orthorhombic silver(I) dicyanamide (AgC2N3) (Pnma), arsenic replacing carbon (site 2 of 2), on 1 of 16 sublattice sites; PBEsol+D3(BJ) (remark: doubtful: it includes the strain energy of another functional's geometry); substitution energy 2.08 eV
monoclinic Hg4MgSTe2Se2 (Pm); r2SCAN meta-GGA; mean Se–neighbor distance (4 nearest neighbors) 2.674 Å; mean Te–neighbor distance (4 nearest neighbors) 2.801 Å
(11-20)-oriented hexagonal Ir3Mn surface (P-6m2), 5.4-Å-thick slab; GGA-PBEsol (remark: doubtful); surface energy σ 3.45 J m⁻²
hexagonal PtTi3C2 (P63/mmc), neutral vacancy on the titanium sublattice (3-fold site), supercell of 48 atoms; HSE06 hybrid DFT; DOS within ~0.4 eV of EF 0.390 states/eV per atom
tetragonal strontium oxyorthosilicate (Sr3SiO5) (P4/ncc), rubidium replacing strontium (6-fold site), on 1 of 12 sublattice sites; GGA-PBEsol (remark: doubtful); net spin magnetisation per cell 1 μ_B
rhombohedral Ga4CoRu2Sc (R-3m); PET-OMat-S (machine-learned potential); formation energy from the elements -0.36 eV per atom
B2 FeCo, arsenic replacing iron, on 1 of 16 sublattice sites; r2SCAN meta-GGA; substitution energy 0.48 eV
V2Ir3Pt3 (P-6m2), Mo substituting for V (site 2 of 2), 1 in 6; GGA-PBEsol; DOS within ~0.4 eV of EF 0.894 states/eV per atom
trigonal CoFe5 (P-3m1); PBEsol+SOC; net spin moment 2.26 μB per atom
orthorhombic Bi7La3 (Cmmm); r2SCAN meta-GGA; formation energy from the elements -0.72 eV per atom
orthorhombic GaIn2P2Sb (Imm2); GGA-PBEsol; bulk modulus B0 62 GPa
(100)-oriented orthorhombic Ga2In3AsSb4 surface (Imm2), 8.9-Å-thick slab; DFT-LDA; calculated energy band gap 0.44 eV
Bi2GaIn6, (001) film, approximately 8 Å thick, indexed in the ordered unit cell, with Hg on the outermost In sites; HSE06 hybrid DFT; electron work function 4.26 eV
monoclinic GaAl5Si6P6 (Cm); HSE06 hybrid DFT; mean Al–neighbor distance (4 nearest neighbors) 2.380 Å; mean Ga–neighbor distance (4 nearest neighbors) 2.397 Å
VCo3 (Pm-3m), Ge substituting for V, 1 in 8; GGA-PBEsol; DOS within ~0.4 eV of EF 1.079 states/eV per atom
monoclinic dialuminum trisulfide (Al2S3) (C2/m), (100)-oriented surface, 7.4-Å-thick slab; DFT-LDA; surface energy σ 0.39 J m⁻²
hexagonal niobium(IV) sulfide (NbS2) (P-6m2); DFT-LDA; formation energy from the elements -1.26 eV per atom; vs experimental value: NbS2 (phase not stated): formation enthalpy -356 kJ/mol (298.15 K)
(11-20)-oriented rhombohedral CdPb3S2Se2 surface (R-3m), 10.4-Å-thick slab; optB86b-vdW; EA 4.25 eV
hexagonal RhV2C (P63/mmc), neutral vacancy on the rhodium sublattice, 32-atom simulation cell, with respect to the elemental phases; r2SCAN-L (remark: doubtful: it includes the strain energy of another functional's geometry); energy of formation 2.66 eV
(110)-oriented tetragonal AlFe2W surface (P4/mmm), 12.1-Å-thick slab; HSE06 hybrid DFT; electron work function 4.80 eV
tetragonal VNbZrCaO8 (I-4m2); GGA-PBEsol; Voigt–Reuss–Hill shear modulus 46.63 GPa; Young's modulus E in the Hill approximation 126.2 GPa; C11 242.2 GPa; C12 75.81 GPa; C13 93.36 GPa; C33 294.4 GPa
trigonal Cu2AgCo2 (P3m1); AM05; DOS within ~0.4 eV of EF 0.750 states/eV per atom; spin polarisation near the Fermi level -52.11 %; largest on-site spin moment 1.621 μ_B
Sb2S2Se (C2/m), neutral Se vacancy, 30-atom cell, from the pure elements; DFT-LDA (remark: doubtful: it includes the strain energy of another functional's geometry); energy of formation 1.84 eV
tetragonal SnCu2BeTe4 (I-4); evGW0@r2SCAN; calculated largest gap near EF 0.478 eV; calculated ε(lowest unoccupied) − ε(highest occupied) 0.478 eV
tetragonal GaZn4Au3La2 (P-4m2); r2SCAN+SOC; DOS within ~0.4 eV of EF 0.576 states/eV per atom
LiNbO3-type zinc tin trioxide (R3c), palladium replacing zinc, on 1 of 8 sublattice sites; r2SCAN+D3(BJ)-ATM; net spin magnetisation per cell 2 μ_B; largest on-site spin moment 1.322 μ_B
tetragonal PdCoCaGe2 (I-4m2), neutral vacancy on the palladium sublattice, supercell of 25 atoms; r2SCAN+rVV10; DOS within ~0.4 eV of EF 0.509 states/eV per atom; spin polarisation near the Fermi level -4.14 %; net spin magnetisation per cell 4.745 μ_B; largest on-site spin moment 1.312 μ_B
trigonal Sn3Ge3Se5Te (P3m1); r2SCANh; calculated largest gap near EF 0.547 eV; calculated ε(lowest unoccupied) − ε(highest occupied) 0.547 eV
tetragonal Rh5Ta4Mg (P4/mmm), neutral rhodium-on-magnesium antisite defect, supercell of 40 atoms; r2SCAN meta-GGA; DOS within ~0.4 eV of EF 0.829 states/eV per atom
trigonal NbHf2S3Te3 (P3m1), neutral vacancy on the tellurium sublattice (site 3 of 3), supercell of 36 atoms; r2SCAN+D3(BJ); average nearest-neighbor outward relaxation at the defect site -0.069 Å; maximum displacement of a host atom from its unrelaxed position 0.094 Å
FeSi-type ruthenium monosilicide, chlorine replacing silicon, on 1 of 16 sublattice sites; WC (remark: doubtful: it includes the strain energy of another functional's geometry); substitution energy 3.84 eV
tetragonal RhCaSi (P4/nmm); r2SCAN+SOC; formation energy from the elements -0.89 eV per atom